First-principles data

Within harmonic transition-state theory on optB88-vdW//rev-vdW-DF2, SiFI* → SiF* + I* on the Si-terminated NiSi2(111) surface (remark: the same calculation in rev-vdW-DF2 missed its lab check on barriers; no saddle, as the path falls straight to the products) is found to have a log10 of the forward rate constant in s⁻¹ (200 °C) of 12.4, a log10 of the forward rate constant in s⁻¹ (300 °C) of 12.4, a log10 of the forward rate constant in s⁻¹ (400 °C) of 12.4 and a log10 of the backward rate constant in s⁻¹ (300 °C, per site at unit coverages) of 11.0. Within harmonic transition-state theory on r2SCAN+rVV10//rev-vdW-DF2, C2H5* dissociation into CH3* and CH2* on Ir(111) (remark: the same calculation in rev-vdW-DF2 missed its lab check on barriers) is found to have a log10 of the forward rate constant in s⁻¹ (200 °C) of -1.3, a log10 of the forward rate constant in s⁻¹ (300 °C) of 1.2, a log10 of the forward rate constant in s⁻¹ (400 °C) of 3.0 and a log10 of the backward rate constant in s⁻¹ (300 °C, per site at unit coverages) of 0.4. CH3C* dissociation to CH2C* + H* on the NiAl(110) surface exposing both Al and Ni was studied in harmonic transition-state theory on RPBE//rev-vdW-DF2, where its log10 of the forward rate constant in s⁻¹ (200 °C) equals 3.1, its log10 of the forward rate constant in s⁻¹ (300 °C) equals 4.7, its log10 of the forward rate constant in s⁻¹ (400 °C) equals 5.9 and its log10 of the backward rate constant in s⁻¹ (300 °C, per site at unit coverages) equals 7.6. SiHN(CH3)2* → SiN(CH3)2* + H* on the Si-terminated CoSi2(111) surface was studied in harmonic transition-state theory on r2SCAN+rVV10//rev-vdW-DF2 (remark: the same calculation in rev-vdW-DF2 missed its lab check on barriers), where its log10 of the forward rate constant in s⁻¹ (200 °C) equals 5.4, its log10 of the forward rate constant in s⁻¹ (300 °C) equals 6.8, its log10 of the forward rate constant in s⁻¹ (400 °C) equals 7.8 and its log10 of the backward rate constant in s⁻¹ (300 °C, per site at unit coverages) equals 3.6. Within harmonic transition-state theory on r2SCAN+rVV10//rev-vdW-DF2, the decomposition of surface-bound C2H2 to surface-bound CHC and hydrogen adatom on Mo(111) (remark: the same calculation in rev-vdW-DF2 missed its lab check on barriers) is found to have a log10 of the forward rate constant in s⁻¹ (200 °C) of 8.8, a log10 of the forward rate constant in s⁻¹ (300 °C) of 9.6, a log10 of the forward rate constant in s⁻¹ (400 °C) of 10.1, a log10 of the backward rate constant in s⁻¹ (300 °C, per site at unit coverages) of 5.0 and a log10 of the reaction probability per collision from the gas (300 °C) of 0.0. the reaction HI* → H* + I* on Mo/N-terminated β-Mo2N(001) was studied in harmonic transition-state theory on optB88-vdW//rev-vdW-DF2 (remark: the same calculation in rev-vdW-DF2 missed its lab check on barriers), where its log10 of the forward rate constant in s⁻¹ (200 °C) equals 11.7, its log10 of the forward rate constant in s⁻¹ (300 °C) equals 11.9, its log10 of the forward rate constant in s⁻¹ (400 °C) equals 12.1, its log10 of the backward rate constant in s⁻¹ (300 °C, per site at unit coverages) equals -7.9 and its log10 of the reaction probability per collision from the gas (300 °C) equals 0.0. Within harmonic transition-state theory on RPBE//rev-vdW-DF2, Ru(C2H4)* → Ru* + C2H4* on the Ru(0001) surface is found to have a log10 of the forward rate constant in s⁻¹ (200 °C) of 7.1, a log10 of the forward rate constant in s⁻¹ (300 °C) of 8.1, a log10 of the forward rate constant in s⁻¹ (400 °C) of 8.9 and a log10 of the backward rate constant in s⁻¹ (300 °C, per site at unit coverages) of 8.4. the reaction SiCl2N(CH3)2* → N(CH3)2* + SiCl2* on Si/Ti-terminated C54-TiSi2(131) (axes a < b < c) was studied in harmonic transition-state theory on RPBE//rev-vdW-DF2, where its log10 of the forward rate constant in s⁻¹ (200 °C) equals 3.6, its log10 of the forward rate constant in s⁻¹ (300 °C) equals 5.3, its log10 of the forward rate constant in s⁻¹ (400 °C) equals 6.5 and its log10 of the backward rate constant in s⁻¹ (300 °C, per site at unit coverages) equals -2.2. SiH3OH* → SiH2OH* + H* on the Si-terminated Mo3Si(110) surface was studied in harmonic transition-state theory on rev-vdW-DF2 (remark: this method missed its lab check on barriers; no saddle was found on the path), where its log10 of the forward rate constant in s⁻¹ (200 °C) equals 11.4, its log10 of the forward rate constant in s⁻¹ (300 °C) equals 11.8, its log10 of the forward rate constant in s⁻¹ (400 °C) equals 12.1, its log10 of the backward rate constant in s⁻¹ (300 °C, per site at unit coverages) equals 13.1 and its log10 of the reaction probability per collision from the gas (300 °C) equals 0.0. the reaction Co(CH2CHCH2)(CO)3* → Co(CH2CHCH2)(CO)2* + CO* on Co/Si-terminated CoSi(100) was studied in harmonic transition-state theory on RPBE//rev-vdW-DF2, where its log10 of the forward rate constant in s⁻¹ (200 °C) equals 13.0, its log10 of the forward rate constant in s⁻¹ (300 °C) equals 13.1, its log10 of the forward rate constant in s⁻¹ (400 °C) equals 13.1, its log10 of the backward rate constant in s⁻¹ (300 °C, per site at unit coverages) equals -6.5 and its log10 of the reaction probability per collision from the gas (300 °C) equals -5.4. Within harmonic transition-state theory on optB88-vdW//rev-vdW-DF2, the reaction CH3CNCH3* → CH3NCCH2* + H* on Al/Sc-terminated Al3Sc(111) (remark: the same calculation in rev-vdW-DF2 missed its lab check on barriers) is found to have a log10 of the forward rate constant in s⁻¹ (200 °C) of 5.1, a log10 of the forward rate constant in s⁻¹ (300 °C) of 6.4, a log10 of the forward rate constant in s⁻¹ (400 °C) of 7.4 and a log10 of the backward rate constant in s⁻¹ (300 °C, per site at unit coverages) of 5.7. Within harmonic transition-state theory on r2SCAN+rVV10//rev-vdW-DF2, the reaction Hf(NH)Cl* → Hf(HCl)N* on Hf/N-terminated HfN(100) (remark: the same calculation in rev-vdW-DF2 missed its lab check on barriers; the program warned about an electronic state; probably too high; no saddle, and the path may rise further; a reactant or product has no intact minimum) is found to have a log10 of the forward rate constant in s⁻¹ (200 °C) of -21.9, a log10 of the forward rate constant in s⁻¹ (300 °C) of -15.6 and a log10 of the forward rate constant in s⁻¹ (400 °C) of -11.1. the CH3N(CH2)CHCN(CH3)CH3 + O → CH3N(CH)CHCN(CH3)CH3 + OH reaction with all species adsorbed on Co(0001) was studied in harmonic transition-state theory on r2SCAN+rVV10//rev-vdW-DF2 (remark: the same calculation in rev-vdW-DF2 missed its lab check on barriers; its magnetic state may differ from rev-vdW-DF2's), where its log10 of the forward rate constant in s⁻¹ (200 °C, per site at unit coverages) equals 1.4, its log10 of the forward rate constant in s⁻¹ (300 °C, per site at unit coverages) equals 3.4, its log10 of the forward rate constant in s⁻¹ (400 °C, per site at unit coverages) equals 4.8 and its log10 of the backward rate constant in s⁻¹ (300 °C, per site at unit coverages) equals 3.4. Within harmonic transition-state theory on optB88-vdW//rev-vdW-DF2, CH3CHCH3* dissociation to CH3CCH3* + H* on the NiSi(111) surface exposing both Ni and Si (remark: the same calculation in rev-vdW-DF2 missed its lab check on barriers; the barrier may be too low, as DFT didn't follow the whole path) is found to have a log10 of the forward rate constant in s⁻¹ (200 °C) of -1.9, a log10 of the forward rate constant in s⁻¹ (300 °C) of 0.7, a log10 of the forward rate constant in s⁻¹ (400 °C) of 2.5 and a log10 of the backward rate constant in s⁻¹ (300 °C, per site at unit coverages) of 4.0. the reaction SiCl* → Cl* + Si* on Ru/Si-terminated CsCl-type RuSi(110) was studied in harmonic transition-state theory on r2SCAN+rVV10//rev-vdW-DF2 (remark: the same calculation in rev-vdW-DF2 missed its lab check on barriers), where its log10 of the forward rate constant in s⁻¹ (200 °C) equals 2.2, its log10 of the forward rate constant in s⁻¹ (300 °C) equals 4.0, its log10 of the forward rate constant in s⁻¹ (400 °C) equals 5.2 and its log10 of the backward rate constant in s⁻¹ (300 °C, per site at unit coverages) equals 11.1. Within harmonic transition-state theory on RPBE//rev-vdW-DF2, the reaction Al(N(CH3)2)(iPr-amd)* → Al(iPr-amd)* + N(CH3)2* on Al-terminated θ-CuAl2(001) (iPr-amd: N,N'-diisopropylacetamidinate) is found to have a log10 of the forward rate constant in s⁻¹ (200 °C) of 1.5, a log10 of the forward rate constant in s⁻¹ (300 °C) of 3.3, a log10 of the forward rate constant in s⁻¹ (400 °C) of 4.6 and a log10 of the backward rate constant in s⁻¹ (300 °C, per site at unit coverages) of 13.1. the reaction Ti(NH3)CpCl3* → Ti(NH2)CpCl3* + H* on N/Ti-terminated TiN(100) was studied in harmonic transition-state theory on optB88-vdW//rev-vdW-DF2 (remark: the same calculation in rev-vdW-DF2 missed its lab check on barriers), where its log10 of the forward rate constant in s⁻¹ (200 °C) equals 7.4, its log10 of the forward rate constant in s⁻¹ (300 °C) equals 8.2, its log10 of the forward rate constant in s⁻¹ (400 °C) equals 8.8 and its log10 of the backward rate constant in s⁻¹ (300 °C, per site at unit coverages) equals 3.2. Within harmonic transition-state theory on rev-vdW-DF2, the decomposition SiOCH3* ⟶ CH3O* + Si* over Si-terminated TaSi2(10-12) (remark: this method missed its lab check on barriers) is found to have a log10 of the forward rate constant in s⁻¹ (200 °C) of 3.8, a log10 of the forward rate constant in s⁻¹ (300 °C) of 5.2, a log10 of the forward rate constant in s⁻¹ (400 °C) of 6.1 and a log10 of the backward rate constant in s⁻¹ (300 °C, per site at unit coverages) of 4.5. Within harmonic transition-state theory on r2SCAN+rVV10//rev-vdW-DF2, SiBr2CH3* → CH3* + SiBr2* on Si-terminated tetragonal WSi2(112) (remark: the same calculation in rev-vdW-DF2 missed its lab check on barriers; only an estimate, as no saddle converged) is found to have a log10 of the forward rate constant in s⁻¹ (200 °C) of 1.5, a log10 of the forward rate constant in s⁻¹ (300 °C) of 3.4, a log10 of the forward rate constant in s⁻¹ (400 °C) of 4.7 and a log10 of the backward rate constant in s⁻¹ (300 °C, per site at unit coverages) of 0.3. the reaction CH2* → CH* + H* on Al-terminated Al3Ti(110) was studied in harmonic transition-state theory on r2SCAN+rVV10//rev-vdW-DF2 (remark: the same calculation in rev-vdW-DF2 missed its lab check on barriers), where its log10 of the forward rate constant in s⁻¹ (200 °C) equals 6.9, its log10 of the forward rate constant in s⁻¹ (300 °C) equals 7.9, its log10 of the forward rate constant in s⁻¹ (400 °C) equals 8.7 and its log10 of the backward rate constant in s⁻¹ (300 °C, per site at unit coverages) equals 9.7. the reaction Rh(acac)3* → Rh(CH3C(O)CHC(CH2)O)(acac)2* + H* on Rh(111) precovered with 5.1 H per nm² (1.57 nm² cell, acac: acetylacetonate) was studied in harmonic transition-state theory on RPBE//rev-vdW-DF2 (remark: may be too fast, as any rise to the separated fragments isn't counted; the reactant is unbound in this method, so this means little), where its log10 of the forward rate constant in s⁻¹ (200 °C) equals 8.1, its log10 of the forward rate constant in s⁻¹ (300 °C) equals 8.9 and its log10 of the forward rate constant in s⁻¹ (400 °C) equals 9.4. Within harmonic transition-state theory on rev-vdW-DF2, the decomposition of surface-bound BH2Cl to surface-bound BHCl and hydrogen adatom on Cu(111) (remark: this method missed its lab check on barriers) is found to have a log10 of the forward rate constant in s⁻¹ (200 °C) of 8.2, a log10 of the forward rate constant in s⁻¹ (300 °C) of 9.1, a log10 of the forward rate constant in s⁻¹ (400 °C) of 9.7, a log10 of the backward rate constant in s⁻¹ (300 °C, per site at unit coverages) of 11.0 and a log10 of the reaction probability per collision from the gas (300 °C) of 0.0. Within harmonic transition-state theory on optB88-vdW//rev-vdW-DF2, the reaction between adsorbed SiH4 and one chlorine adatom yielding surface-bound SiH3 and HCl on the Si-terminated (011) face of IrSi (axes chosen so that b < a < c) (remark: the same calculation in rev-vdW-DF2 missed its lab check on barriers) is found to have a log10 of the forward rate constant in s⁻¹ (200 °C, per site at unit coverages) of -2.1, a log10 of the forward rate constant in s⁻¹ (300 °C, per site at unit coverages) of 0.3, a log10 of the forward rate constant in s⁻¹ (400 °C, per site at unit coverages) of 2.0 and a log10 of the backward rate constant in s⁻¹ (300 °C, per site at unit coverages) of 1.6. Within harmonic transition-state theory on r2SCAN+rVV10//rev-vdW-DF2, the reaction CH2C(a) → CHC(a) + H(a) on RhSi(011) in the MnP structure with Si termination (axes b < a < c) (remark: the same calculation in rev-vdW-DF2 missed its lab check on barriers) is found to have a log10 of the forward rate constant in s⁻¹ (200 °C) of 1.9, a log10 of the forward rate constant in s⁻¹ (300 °C) of 3.8, a log10 of the forward rate constant in s⁻¹ (400 °C) of 5.2 and a log10 of the backward rate constant in s⁻¹ (300 °C, per site at unit coverages) of 4.6.